GGA-PBEsol gives orthorhombic strontium bismuth niobate a highest phonon at Γ with LO-TO splitting of 870 cm⁻¹.